With AM05, we obtain for monoclinic PtCd2Ag2 (Cm) a density of states within about 0.4 eV of the Fermi energy of 0.322 states/eV per atom.

With LDA, we obtain for the V_Pd^{0} defect in tetragonal PdAl5 (I4/mcm) (simulation box of 48 atoms) a density of states within about 0.4 eV of the Fermi energy of 0.303 states/eV per atom.

Calculations on the Nb_Ta defect in orthorhombic TiTaCo5Pt (Pmm2) (1 of 4 replaced) with r2SCAN yield a density of states within about 0.4 eV of the Fermi energy of 0.814 states/eV per atom.

With GAM, we obtain for a neutral C interstitial in Ti4V2C3N3 (P3m1) (48-atom cell) a density of states within about 0.4 eV of the Fermi energy of 0.437 states/eV per atom.

Calculations on the Sc_Ta defect in tetragonal Ta2Nb2Ru (I4/mmm) (1 of 10 replaced) with r2SCAN+SOC yield a density of states within about 0.4 eV of the Fermi energy of 0.673 states/eV per atom.

With HSE06, we obtain for the P_N defect in orthorhombic Hf4BN2 (Cmcm) (1 of 12 replaced) a density of states within about 0.4 eV of the Fermi energy of 0.271 states/eV per atom.

Calculations on As substituting for S (site 4 of 7) in Hf3ZrS7Te (P3m1) (1 in 28) with MS-B86bl yield a density of states within about 0.4 eV of the Fermi energy of 0.175 states/eV per atom.

With PBEsol, we obtain for a neutral Fe vacancy in Fe4Cu3CdO12 (Im-3) (40-atom cell) a density of states within about 0.4 eV of the Fermi energy of 0.433 states/eV per atom, a spin polarization ratio near the Fermi energy of -25.94 %, a cell spin magnetic moment of 13.47 μB and a largest on-site spin moment of 1.683 μB.

Calculations on Bi substituting for Ge (4-fold site) in Sr2MgRh4Ge3 (C222) (1 in 9) with HSE06 yield a density of states within about 0.4 eV of the Fermi energy of 0.329 states/eV per atom.

With HSE06, we obtain for rhombohedral TaNbV2O6 (R3) a density of states within about 0.4 eV of the Fermi energy of 0.156 states/eV per atom, a spin polarization ratio near the Fermi energy of -99.87 % and a largest on-site spin moment of 2.152 μB.

With r2SCAN, we obtain for the In_Al defect in hexagonal Nb2WAlC2 (P63mc) (1 of 8 replaced) a density of states within about 0.4 eV of the Fermi energy of 0.381 states/eV per atom.

With HSE12, we obtain for a neutral C interstitial in Ba2LaTi2O7 (I4/mmm) (24-atom cell) a density of states within about 0.4 eV of the Fermi energy of 0.033 states/eV per atom.

Calculations on the Pd_Rh defect in monoclinic LaRhSb2 (C2/m) (1 of 8 replaced) with HSE06 (remark: doubtful: the cells may differ in a second way, such as a distortion that only some of them made, so their differences needn't come from the stated change) yield a density of states within about 0.4 eV of the Fermi energy of 0.438 states/eV per atom.

Calculations on Au13Cu2 (P-1) with HSE06 (remark: doubtful) yield a density of states within about 0.4 eV of the Fermi energy of 0.210 states/eV per atom.

Calculations on Cu substituting for Si in CsCl-type CoSi (Pm-3m) (1 in 16) with PBEsol yield a density of states within about 0.4 eV of the Fermi energy of 0.622 states/eV per atom, a spin polarization ratio near the Fermi energy of -28.51 %, a cell spin magnetic moment of 8.775 μB and a largest on-site spin moment of 0.599 μB.

With MS-PBEl, we obtain for monoclinic Zr4Ta2NbVGe4 (C2/m) a density of states within about 0.4 eV of the Fermi energy of 0.541 states/eV per atom.

Calculations on monoclinic YRhBi2 (C2/m) with SOGGA (remark: doubtful: the cells may differ in a second way, such as a distortion that only some of them made, so their differences needn't come from the stated change) yield a density of states within about 0.4 eV of the Fermi energy of 0.715 states/eV per atom.

With r2SCAN, we obtain for the Hf_Nb defect (14-fold site) in trigonal Ta2Nb2W7Mo (P3m1) (1 of 6 replaced) a density of states within about 0.4 eV of the Fermi energy of 0.497 states/eV per atom.

With PBEsol, we obtain for tetragonal Hf2Ti4In2C (I4/mmm) a density of states within about 0.4 eV of the Fermi energy of 1.028 states/eV per atom.

With PBEsol, we obtain for W3O8 (P2/c) a density of states within about 0.4 eV of the Fermi energy of 0.427 states/eV per atom.

With HSE06, we obtain for the Ge_Nb defect in delta′-NbN (P63/mmc) (1 of 18 replaced) a density of states within about 0.4 eV of the Fermi energy of 0.185 states/eV per atom.

Calculations on orthorhombic MgNi3PdAg4 (Imm2) with r2SCAN yield a density of states within about 0.4 eV of the Fermi energy of 0.684 states/eV per atom, a spin polarization ratio near the Fermi energy of -48.67 %, a largest on-site spin moment of 0.542 μB and an enthalpy of mixing ΔH_mix from the I4/mmm end members MgPd4Ag4 and MgNi4Ag4 of 11.31 meV atom⁻¹.

Calculations on the Mn_Mo defect in hexagonal MoAl5 (P6322) (12.5% Mn doping) with r2SCAN yield a density of states within about 0.4 eV of the Fermi energy of 0.208 states/eV per atom.

With vdW-DF2, we obtain for the Bi_Se defect (site 7 of 10) in trigonal ZrSnPt3Se10 (P3m1) (1 of 30 replaced) a density of states within about 0.4 eV of the Fermi energy of 0.289 states/eV per atom.